rev-vdW-DF2 gives the band of the Ru-C stretch of CH bonded to two C and Ru (one mode per cell) at the reacting site before the step O-Ru(C5H5)* + HCOOH → O-Ru(O2CH)* + CpH (earlier: RuCp2 binds at O-H and loses Cp as CpH) on low-cristobalite SiO₂(101) (single-silanol coverage: 4.9 nm⁻²) (cell area 1.6 nm²) (remark: not checked against measurements; less sure, as it couples to atoms that were held) an infrared intensity per cell for polarization perpendicular to the surface of 0.2 km/mol.